Relaxed structures from a DFT study of interstitial H near the interface of Al2O3 on In0.5Ga0.5As(110)

They can include metastable forms and reference structures, such as a clean host or a free molecule. Learned potentials proposed many of the starting structures, and made any amorphous part.

A periodic cell (Al60As54Ga30H5In24O90, charge -1), relaxed in r2SCAN:
263
Lattice="11.849 0 0 0 12.4576 0 0.4713 -0.3127 30.4117" pbc="T T T"
As 1.879 4.453 0.103
As 7.362 8.426 0.223
As 1.766 8.538 0.168
Ga 9.436 2.52 0.389
As 7.64 4.341 0.4
As 1.986 0.409 0.479
Ga 3.399 2.605 0.509
Ga 3.267 6.507 0.474
Ga 8.843 6.55 0.557
As 8.135 12.416 0.611
Ga 2.889 10.573 0.839
Ga 9.001 10.017 0.906
H 9.124 0.32 1.692
In 0.435 4.34 2.308
As 10.506 6.351 2.43
In 0.378 8.366 2.397
In 6.18 0.12 2.542
In 0.256 0.248 2.486
In 6.143 8.382 2.527
As 4.71 2.28 2.559
As 10.56 2.355 2.615
In 6.226 4.406 2.588
As 4.513 6.375 2.631
As 10.652 10.447 2.644
As 4.59 10.516 2.583
As 1.844 0.129 4.592
As 7.828 0.138 4.588
Ga 3.226 2.211 4.597
As 1.854 4.286 4.551
As 7.819 4.318 4.648
Ga 9.207 6.373 4.58
As 1.857 8.402 4.581
As 7.801 8.434 4.575
Ga 3.194 10.502 4.644
Ga 9.183 10.497 4.646
Ga 9.186 2.25 4.657
Ga 3.232 6.343 4.69
In 0.261 4.236 6.641
In 0.258 0.113 6.684
In 6.192 0.105 6.666
As 4.579 2.176 6.688
As 10.499 2.174 6.744
In 6.191 4.25 6.71
As 4.591 6.322 6.734
As 10.52 6.322 6.681
In 0.253 8.405 6.654
In 6.2 8.392 6.664
As 4.594 10.475 6.672
As 10.513 10.487 6.713
As 1.831 8.378 8.743
Ga 3.208 10.448 8.728
As 1.844 0.069 8.763
As 7.754 0.075 8.775
Ga 9.132 2.144 8.811
Ga 3.202 2.152 8.78
As 1.827 4.219 8.752
As 7.769 4.215 8.801
Ga 3.192 6.298 8.767
Ga 9.145 6.29 8.769
As 7.782 8.368 8.753
Ga 9.126 10.46 8.761
In 0.232 0.044 10.843
As 4.558 6.251 10.811
In 0.227 8.349 10.832
In 6.16 8.317 10.82
As 4.587 10.411 10.758
As 10.465 10.427 10.823
In 6.144 0.057 10.861
As 4.538 2.116 10.88
As 10.468 2.115 10.892
In 0.239 4.173 10.855
In 6.159 4.18 10.881
As 10.488 6.256 10.863
Ga 3.243 10.383 12.818
Ga 9.008 10.411 12.831
As 1.842 -0.028 12.909
As 1.843 4.144 12.934
Ga 3.192 6.226 12.86
Ga 9.101 6.231 12.946
As 1.844 8.317 12.887
As 7.711 8.285 12.921
As 7.679 0.047 12.976
Ga 3.201 2.061 13
Ga 9.074 2.087 12.966
As 7.704 4.169 12.999
As 4.663 10.428 14.814
In 11.923 -0.086 14.852
In 12.038 8.368 14.94
As 10.333 10.316 14.85
As 10.508 2.065 14.989
In 0.253 4.112 15.02
As 4.451 6.187 14.964
As 10.519 6.208 14.997
In 6.071 8.24 14.993
In 6.075 4.108 15.101
As 4.511 2.026 15.151
In 6.303 0.031 15.267
Ga 2.667 6.429 16.674
Ga 3.151 10.366 16.712
As 1.664 -0.099 16.902
Ga 8.937 10.252 16.896
Ga 2.833 2.023 17.031
As 7.961 3.833 16.969
Ga 9.064 6.018 16.994
As 7.6 8.057 17.128
As 1.521 8.526 17.123
Ga 9.647 1.746 17.336
As 1.53 4.246 17.305
As 7.839 -0.03 17.419
H 4.16 10.557 17.915
H 7.144 4.041 18.227
O 3.598 6.54 18.33
O 10.301 9.936 18.275
O 10.87 2.772 18.479
O 3.37 1.389 18.909
O 9.98 5.486 18.855
O 10.444 0.44 19.052
O 4.966 3.963 19.166
Al 11.351 4.398 19.154
Al 10.939 11.286 19.218
Al 2.069 0.078 19.299
Al 3.776 5.185 19.417
O 5.135 8.927 19.523
Al 3.831 7.751 19.584
Al 7.001 8.359 19.591
Al 9.694 9.016 19.695
O 8.006 9.791 19.699
O 0.762 11.117 19.691
O 8.707 7.564 19.814
Al 11.137 1.763 20.016
Al 3.984 2.59 20.037
O 6.234 11.5 20.061
Al 8.962 5.938 20.237
O 3.165 11.171 20.2
O 1.069 1.289 20.3
O 2.747 3.998 20.251
O 2.251 8.265 20.318
Al 4.829 10.52 20.28
Al 6.213 3.9 20.44
O 0.663 5.584 20.393
O 5.886 2.189 20.452
O 7.318 5.274 20.531
O 4.487 6.41 20.537
Al 1.835 10.021 20.516
O 11.215 8.423 20.616
O 10.033 10.668 20.742
Al 6.25 0.571 20.836
O 10.879 3.525 20.771
Al 8.066 11.118 20.787
Al 0.737 7.301 20.873
O 7.988 0.437 21.161
O 6.675 7.842 21.365
Al 1.627 4.511 21.526
Al 5.905 6.222 21.613
O 10.594 1.13 21.741
O 3.486 2.039 21.701
Al 1.796 1.672 21.863
O 5.411 4.403 21.942
O 9.773 5.837 21.855
Al 11.117 9.855 21.96
O 4.976 10.048 22.033
O 5.134 0.293 22.113
O 1.094 9.82 22.097
Al 8.935 1.325 22.301
Al 10.126 4.101 22.277
O 7.727 10.412 22.415
Al 6.444 9.16 22.517
O 1.113 3.114 22.579
O 8.647 3.06 22.648
O 2.599 5.378 22.7
O 0.515 6.977 22.668
O 1.295 0.411 22.982
Al 10.576 7.077 22.957
Al 11.379 0.332 23.118
Al 4.726 1.854 23.054
O 10.296 8.79 23.12
O 5.179 6.491 23.181
Al 4.664 11.432 23.198
O 10.95 11.145 23.271
Al 4.286 4.926 23.375
O 11.054 4.235 23.741
Al 1.941 9.608 23.683
O 3.026 10.983 23.728
O 8.85 0.357 23.783
O 2.879 8.108 23.785
O 6.352 1.855 23.898
Al 1.92 6.56 23.881
Al 7.856 11.316 23.997
O 4.135 3.307 24.063
O 6.111 8.643 24.148
Al 7.477 3.184 24.16
O 6.137 11.519 24.201
O 4.053 0.697 24.309
Al 0.436 2.8 24.371
Al 4.495 7.557 24.386
Al 2.304 0.133 24.505
O 11.061 1.436 24.463
O 10.08 6.613 24.561
Al 10.664 9.951 24.57
O 6.783 4.64 24.694
O 0.563 9.426 24.755
O 3.568 5.93 24.904
O 1.941 1.905 25.032
O 8.831 10.187 24.957
Al 11.198 5.224 25.231
Al 5.752 0.475 25.316
Al 9.42 1.188 25.328
O 0.869 6.288 25.339
O 8.692 2.813 25.415
Al 3.542 2.547 25.549
Al 6.56 8.402 25.84
O 12.057 3.735 25.866
O 1.702 11.737 25.927
O 7.536 0.308 25.979
O 7.496 6.904 26.068
Al 9.247 6.972 26.082
O 4.887 7.949 26.124
Al 6.747 5.234 26.316
O 4.744 11.518 26.314
O 4.942 1.765 26.449
O 10.835 10.428 26.356
O 2.562 9.454 26.475
Al 0.786 9.991 26.491
Al 3.709 5.436 26.619
O 2.897 3.832 26.703
O 10.166 5.623 26.706
Al 8.987 10.075 26.746
O 7.066 9.731 26.871
Al 3.089 11.172 26.99
O 9.818 1.317 27.077
Al 1.143 6.747 27.074
Al 8.822 2.982 27.225
O 5.277 5.239 27.168
O 9.454 8.357 27.168
Al 1.238 3.587 27.297
Al 3.681 8.432 27.323
O 2.864 6.821 27.408
O 7.608 4.274 27.54
O 12.149 8.217 27.5
Al 5.718 10.693 27.544
Al 7.781 0.317 27.728
O 0.673 5.223 27.931
O 3.172 0.289 28.02
O 8.851 11.356 27.997
Al 4.793 1.038 28.08
O 0.861 2.036 28.098
O 10.275 3.507 28.203
O 4.413 9.758 28.241
O 1.421 10.865 28.17
O 6.146 -0.216 28.338
O 7.716 1.971 28.288
Al 10.779 5.174 28.288
Al 10.941 1.779 28.468
Al 10.681 8.217 28.502
Al 1.427 0.301 28.642
O 11.446 0.069 28.888
Al 6.692 3.313 28.872
H 1.499 10.252 28.923
Al 10.197 11.36 29.139
O 5.152 2.368 29.247
O 10.441 6.593 29.279
O 10.559 9.678 29.492
H 4.878 6.275 29.806

A periodic cell (Al60As54Ga30H5In24O90, charge -1), relaxed in r2SCAN:
263
Lattice="11.849 0 0 0 12.4576 0 0.4713 -0.3127 30.4117" pbc="T T T"
As 1.802 4.332 0.115
As 1.685 8.325 0.172
As 7.39 8.42 0.185
Ga 9.427 2.304 0.352
As 7.679 4.228 0.417
Ga 3.224 6.368 0.503
Ga 3.389 2.594 0.577
Ga 8.801 6.489 0.574
As 7.998 0.03 0.65
As 2.095 0.202 0.723
Ga 8.988 10.186 0.663
Ga 2.84 10.299 0.874
H 8.855 0.212 1.881
In 0.371 4.236 2.337
As 10.458 6.261 2.448
In 0.299 8.292 2.412
In 6.118 0.029 2.513
In 6.148 8.325 2.493
In 0.213 0.113 2.622
As 4.651 2.193 2.623
As 10.53 2.232 2.597
In 6.207 4.303 2.582
As 4.518 6.296 2.626
As 4.54 10.405 2.619
As 10.561 10.379 2.562
As 7.735 0.057 4.608
Ga 9.13 2.146 4.636
Ga 3.167 2.163 4.649
As 1.808 4.237 4.568
Ga 9.158 6.295 4.591
As 1.802 8.336 4.59
As 7.764 8.358 4.573
Ga 9.125 10.438 4.603
As 1.823 0.059 4.686
As 7.782 4.231 4.654
Ga 3.204 6.29 4.677
Ga 3.156 10.419 4.68
In 6.149 0.048 6.702
In 0.205 0.052 6.742
As 4.54 2.124 6.722
As 10.453 2.118 6.732
In 0.212 4.186 6.654
In 6.15 4.199 6.713
As 4.55 6.272 6.735
As 10.472 6.269 6.694
In 6.166 8.337 6.666
In 0.204 8.354 6.664
As 4.557 10.414 6.705
As 10.457 10.432 6.692
As 1.805 0.028 8.805
As 7.719 0.038 8.802
Ga 3.158 2.116 8.803
Ga 9.093 2.108 8.803
As 1.784 4.183 8.763
As 7.729 4.179 8.806
Ga 3.151 6.262 8.77
Ga 9.103 6.254 8.779
As 1.785 8.339 8.754
As 7.742 8.33 8.764
Ga 3.167 10.405 8.753
Ga 9.088 10.422 8.759
As 4.52 6.234 10.818
In 0.188 8.33 10.844
In 6.125 8.299 10.835
As 4.55 10.389 10.783
As 10.422 10.404 10.835
In 0.19 0.02 10.876
In 6.107 0.035 10.882
As 4.502 2.095 10.896
As 10.431 2.095 10.887
In 0.202 4.155 10.867
In 6.117 4.161 10.882
As 10.449 6.236 10.872
Ga 3.215 10.378 12.845
As 1.81 -0.035 12.936
As 1.817 4.144 12.941
Ga 3.163 6.229 12.87
Ga 9.057 6.227 12.945
As 1.811 8.315 12.896
As 7.67 8.281 12.945
Ga 8.971 10.405 12.852
As 7.641 0.04 12.997
Ga 3.167 2.055 13.013
Ga 9.033 2.082 12.95
As 7.662 4.165 13
In 11.892 -0.079 14.874
In 12.005 8.374 14.94
As 10.304 10.326 14.876
As 4.626 10.435 14.852
As 10.483 2.078 14.954
In 12.069 4.13 15.016
As 4.415 6.21 14.984
As 10.482 6.222 14.987
In 6.05 8.26 15.036
In 6.029 4.125 15.098
As 4.486 2.031 15.159
In 6.284 0.034 15.299
Ga 2.635 6.467 16.699
Ga 3.092 10.361 16.734
As 1.636 -0.084 16.927
As 7.934 3.894 16.943
Ga 2.819 2.033 17.034
Ga 9.044 6.078 16.99
Ga 8.95 10.296 16.951
As 1.449 8.532 17.146
As 7.59 8.12 17.175
Ga 9.567 1.818 17.261
As 1.508 4.264 17.298
As 7.827 0.007 17.453
H 4.079 10.527 17.963
H 7.154 4.045 18.228
O 3.595 6.62 18.338
O 10.79 2.78 18.426
O 10.305 9.974 18.354
O 9.989 5.529 18.815
O 3.39 1.436 18.904
Al 11.342 4.399 19.033
O 10.46 0.45 19.08
O 5.03 4.046 19.144
Al 2.091 0.115 19.303
Al 10.969 11.32 19.282
Al 3.847 5.27 19.414
O 5.173 8.997 19.546
Al 3.848 7.839 19.588
Al 7.027 8.434 19.652
O 8.732 7.622 19.815
Al 9.712 9.078 19.786
O 8.039 9.851 19.844
O 0.793 11.153 19.759
Al 11.138 1.798 19.983
Al 4.049 2.655 19.995
O 6.272 11.557 20.122
O 2.802 4.067 20.19
Al 8.999 5.996 20.213
O 1.093 1.341 20.274
Al 4.867 10.583 20.307
O 3.201 11.248 20.256
O 5.917 2.234 20.401
Al 6.261 3.953 20.436
O 0.741 5.711 20.392
O 2.284 8.368 20.362
O 7.363 5.334 20.535
O 4.539 6.507 20.528
Al 1.881 10.109 20.622
O 10.993 3.594 20.684
O 11.212 8.481 20.739
O 10.075 10.735 20.841
Al 6.282 0.636 20.89
Al 0.78 7.39 20.908
Al 8.111 11.178 20.934
O 8.019 0.496 21.208
Al 1.681 4.598 21.445
O 6.724 7.924 21.435
Al 5.939 6.299 21.622
O 10.585 1.202 21.728
O 3.569 2.159 21.693
Al 1.886 1.752 21.795
O 9.851 5.927 21.806
O 5.428 4.495 21.903
O 5.084 0.313 22.099
Al 11.147 9.935 22.06
O 4.972 10.056 22.056
Al 10.267 4.201 22.182
O 1.124 9.901 22.202
Al 8.913 1.423 22.351
O 1.174 3.189 22.471
O 8.83 3.199 22.607
Al 6.488 9.252 22.603
O 7.736 10.546 22.584
O 2.627 5.421 22.683
O 0.55 7.074 22.706
O 1.395 0.479 22.916
Al 10.606 7.175 22.94
Al 11.477 0.416 23.025
Al 4.855 1.927 23.018
O 5.187 6.542 23.188
O 10.331 8.888 23.241
Al 4.632 11.445 23.151
Al 4.315 4.967 23.343
O 6.597 2.046 23.365
O 11.011 11.26 23.376
O 11.195 4.368 23.639
O 2.872 8.175 23.821
Al 1.939 9.683 23.81
O 3.019 11.081 23.838
O 8.905 0.489 23.893
Al 1.942 6.599 23.875
Al 7.589 3.312 24.02
O 4.319 3.367 24.096
Al 0.567 2.97 24.231
O 6.109 8.664 24.21
O 6.014 11.496 24.228
O 11.245 1.577 24.343
Al 7.784 11.534 24.261
O 4.146 0.819 24.358
Al 4.483 7.592 24.389
Al 2.371 0.297 24.489
O 10.067 6.632 24.519
O 6.868 4.697 24.674
Al 10.657 10.078 24.673
O 2.036 2.085 24.884
O 3.55 5.963 24.883
O 0.544 9.56 24.901
O 8.866 10.325 25.09
Al 9.719 1.424 25.207
Al 11.214 5.283 25.173
O 0.878 6.336 25.337
O 8.736 2.88 25.355
Al 5.498 0.189 25.538
Al 3.646 2.571 25.527
O 12.082 3.802 25.77
Al 6.51 8.33 25.887
O 7.289 0.077 25.986
Al 9.236 6.943 26.042
O 7.492 6.878 26.098
O 1.891 12.187 26.078
O 4.849 7.905 26.154
Al 6.772 5.193 26.319
O 2.564 9.378 26.436
O 4.644 11.329 26.427
O 4.88 1.648 26.556
Al 3.731 5.443 26.581
O 10.871 10.413 26.62
O 2.941 3.842 26.668
O 10.188 5.624 26.67
Al 0.779 9.673 26.711
Al 8.779 9.982 26.83
O 9.863 1.323 26.948
O 6.982 9.641 26.966
O 5.29 5.242 27.125
Al 1.141 6.645 27.09
O 9.43 8.319 27.14
Al 8.794 2.923 27.18
Al 1.262 3.597 27.176
Al 3.006 11.045 27.15
O 2.847 6.76 27.431
Al 3.647 8.358 27.361
O 7.584 4.197 27.545
O 12.103 8.085 27.518
Al 7.721 0.206 27.704
Al 5.64 10.588 27.695
Al 1.347 0.25 27.82
O 0.856 2.042 27.854
O 0.661 5.149 27.926
O 1.331 10.822 27.99
O 8.888 11.338 27.975
O 3.165 0.185 28.23
Al 4.741 0.983 28.224
O 7.714 1.871 28.216
O 10.237 3.467 28.154
Al 10.757 5.113 28.255
O 4.33 9.646 28.349
Al 10.683 11.104 28.296
Al 10.961 1.783 28.421
O 6.101 12.155 28.41
Al 10.613 8.116 28.527
O 11.525 0.098 28.609
Al 6.738 3.214 28.917
O 5.182 2.317 29.329
O 10.409 6.505 29.27
O 10.57 9.673 29.352
H 4.815 6.104 29.81
H 1.486 -0.218 30.095

A periodic cell (Al60As54Ga30H5In24O90, charge +1), relaxed in HSE06:
263
Lattice="11.849 0 0 0 12.4576 0 0.4713 -0.3127 30.4117" pbc="T T T"
As 1.644 4.074 0.165
As 7.371 8.25 0.168
As 1.626 12.446 0.319
As 7.828 4.123 0.426
Ga 3.239 5.94 0.508
Ga 9.099 1.891 0.631
Ga 8.905 6.439 0.648
As 1.917 8.193 0.609
Ga 8.951 10.021 0.705
As 7.766 12.272 0.831
Ga 2.803 2.073 0.892
Ga 2.851 10.456 0.902
H 8.596 12.284 2.101
In 0.254 4.107 2.403
In 6.176 4.134 2.523
In 6.111 8.192 2.469
In 0.199 12.354 2.538
As 10.511 2.018 2.624
As 4.493 2.106 2.644
As 4.494 6.137 2.615
As 10.433 6.152 2.56
In 0.192 8.2 2.633
As 10.449 10.257 2.634
As 4.477 10.257 2.674
In 5.901 12.406 2.734
As 1.711 4.101 4.606
As 7.688 4.084 4.647
As 7.651 8.227 4.598
Ga 3.092 2.042 4.721
Ga 9.043 2.007 4.667
Ga 3.146 6.127 4.691
Ga 9.048 6.167 4.658
As 1.775 8.206 4.691
Ga 3.091 10.309 4.743
Ga 9.011 10.304 4.676
As 1.748 12.39 4.654
As 7.638 12.397 4.698
In 0.14 -0.061 6.729
As 10.396 2.007 6.733
In 0.131 4.089 6.705
In 6.083 4.081 6.739
As 4.487 6.149 6.745
As 10.39 6.162 6.731
In 0.127 8.236 6.735
In 6.078 8.224 6.711
As 10.392 10.321 6.717
In 6.067 -0.051 6.802
As 4.467 2.02 6.772
As 4.496 10.312 6.751
As 1.725 -0.062 8.802
Ga 3.077 2.026 8.843
Ga 9.032 2.017 8.822
As 1.707 4.095 8.795
As 7.664 4.085 8.819
Ga 3.081 6.166 8.791
Ga 9.027 6.164 8.82
As 1.72 8.246 8.796
As 7.668 8.241 8.786
Ga 3.091 10.319 8.794
Ga 9.023 10.327 8.791
As 7.662 -0.053 8.857
As 4.471 6.162 10.822
As 4.493 10.32 10.81
As 10.372 10.329 10.849
In 11.98 -0.055 10.887
In 6.041 -0.035 10.928
As 4.443 2.023 10.913
As 10.382 2.022 10.896
In 6.054 4.086 10.896
In 11.985 4.086 10.905
As 10.392 6.165 10.894
In 6.061 8.232 10.861
In 11.976 8.255 10.884
As 1.754 -0.087 12.942
Ga 3.112 6.176 12.876
As 1.759 8.26 12.918
Ga 3.16 10.325 12.877
Ga 8.912 10.355 12.855
As 7.587 -0.011 13.024
Ga 3.111 2.002 13.024
Ga 8.979 2.032 12.961
As 1.767 4.094 12.958
As 7.605 4.11 13.002
Ga 8.996 6.171 12.959
As 7.614 8.23 12.958
In 11.846 -0.108 14.882
In 11.941 8.329 14.943
As 10.269 10.296 14.86
As 4.583 10.394 14.884
As 10.46 2.058 14.95
In 12.039 4.111 15.037
As 4.377 6.169 14.984
As 10.433 6.178 14.991
In 6 8.218 15.044
In 5.988 4.09 15.099
As 4.452 2 15.155
In 6.23 0 15.318
Ga 2.603 6.463 16.693
Ga 3.018 10.309 16.74
As 1.617 -0.086 16.915
Ga 8.925 10.284 16.929
Ga 2.795 2.039 17.019
As 7.889 3.873 16.952
Ga 9.005 6.054 16.997
As 1.369 8.493 17.148
Ga 9.529 1.831 17.238
As 7.568 8.092 17.166
As 1.481 4.261 17.324
As 7.813 0.004 17.441
H 3.969 10.423 18.009
H 7.121 3.989 18.251
O 3.578 6.642 18.329
O 10.323 9.979 18.294
O 10.757 2.794 18.428
O 9.949 5.537 18.836
O 3.387 1.454 18.894
Al 11.293 4.402 19.043
O 10.451 0.458 19.059
O 4.969 4.065 19.133
Al 10.976 11.331 19.211
Al 2.089 0.14 19.28
Al 3.781 5.286 19.4
Al 3.852 7.85 19.574
Al 7.028 8.444 19.61
O 5.154 9.026 19.58
Al 9.725 9.1 19.728
O 8.036 9.87 19.691
O 0.786 11.174 19.727
Al 11.145 1.805 19.939
O 8.749 7.658 19.864
Al 4.011 2.684 19.985
O 6.256 11.567 20.065
O 2.771 4.083 20.23
Al 8.987 6.025 20.237
O 1.089 1.361 20.258
O 2.291 8.374 20.348
Al 4.845 10.615 20.322
O 3.19 11.284 20.252
O 5.924 2.301 20.411
Al 6.226 4.017 20.389
O 0.721 5.721 20.424
O 7.334 5.383 20.53
O 4.511 6.5 20.519
Al 1.88 10.112 20.533
O 10.93 3.603 20.705
O 11.265 8.53 20.683
Al 6.306 0.677 20.752
O 10.058 10.729 20.769
Al 8.088 11.2 20.761
Al 0.785 7.404 20.898
O 8.033 0.524 21.111
O 6.686 7.945 21.386
Al 1.652 4.624 21.483
Al 5.928 6.32 21.595
O 10.657 1.206 21.689
O 3.535 2.141 21.668
Al 1.842 1.792 21.777
O 5.435 4.5 21.912
O 9.82 5.929 21.854
Al 11.166 9.946 21.975
O 5.241 0.419 22.079
O 1.173 9.964 22.148
O 4.968 10.193 22.101
Al 9.001 1.412 22.225
Al 10.209 4.197 22.215
O 7.742 10.489 22.396
O 1.13 3.206 22.511
Al 6.443 9.258 22.533
O 8.737 3.146 22.601
O 2.61 5.439 22.719
O 0.562 7.092 22.714
Al 11.457 0.426 23.048
O 1.402 0.513 22.952
Al 4.81 1.978 22.981
Al 10.62 7.157 22.978
O 5.185 6.587 23.166
O 10.414 8.883 23.193
Al 4.753 11.612 23.231
Al 4.307 5.028 23.322
O 11.031 11.246 23.297
O 8.925 0.443 23.709
O 11.123 4.383 23.7
Al 1.947 9.668 23.706
O 2.878 8.19 23.824
O 6.439 1.979 23.884
Al 1.952 6.627 23.901
Al 7.941 11.393 23.942
O 4.264 3.42 24.037
Al 7.592 3.308 24.101
O 3.186 10.906 24.118
O 4.081 0.743 24.154
O 6.125 8.733 24.166
O 6.243 11.696 24.199
Al 0.456 2.996 24.276
O 11.173 1.561 24.361
Al 4.515 7.651 24.381
Al 2.339 0.573 24.467
O 10.107 6.701 24.596
Al 10.709 10.047 24.597
O 6.915 4.748 24.664
O 3.58 6.039 24.907
O 0.687 9.691 24.914
O 2.049 2.241 24.962
O 8.861 10.294 24.955
Al 6.007 0.7 25.247
Al 9.502 1.29 25.212
Al 11.218 5.338 25.232
O 8.814 2.923 25.344
O 0.89 6.404 25.377
Al 3.685 2.79 25.564
O 12.077 3.849 25.833
Al 6.545 8.504 25.877
Al 3.303 11.026 25.949
O 2.041 -0.195 26.021
O 7.703 0.484 25.955
O 7.509 7.005 26.06
Al 9.256 7.022 26.12
O 4.814 8.167 26.102
O 5 1.799 26.333
Al 6.831 5.306 26.29
O 4.9 11.44 26.315
O 10.765 10.309 26.383
Al 3.771 5.623 26.633
O 2.988 3.995 26.726
O 10.194 5.656 26.74
O 2.51 9.71 26.814
Al 0.649 9.949 26.762
Al 8.964 10.1 26.769
O 10.077 1.412 26.866
O 7.122 9.808 26.912
Al 8.964 3.04 27.145
O 5.357 5.454 27.086
Al 1.17 6.811 27.109
Al 1.313 3.67 27.21
O 9.435 8.362 27.248
O 2.883 6.975 27.448
O 7.709 4.293 27.484
Al 3.743 8.57 27.469
O 12.162 8.272 27.611
Al 7.898 0.333 27.712
Al 5.737 10.718 27.681
Al 1.749 0.336 27.771
O 0.933 1.987 27.803
O 0.743 5.266 27.935
O 0.503 11.466 27.951
O 9.058 11.463 27.966
Al 4.943 1.198 28.072
Al 11.074 1.858 28.22
O 6.265 -0.138 28.29
O 3.366 0.563 28.254
O 8.037 1.976 28.273
O 10.391 3.507 28.296
Al 10.851 5.206 28.319
O 4.723 9.558 28.478
Al 10.627 8.247 28.58
Al 10.714 11.477 28.747
Al 6.944 3.298 28.851
O 5.424 2.549 29.027
O 10.523 6.603 29.331
O 10.702 0.704 29.48
O 10.582 9.803 29.46
H 4.696 5.821 29.721
H 1.476 8.046 29.827
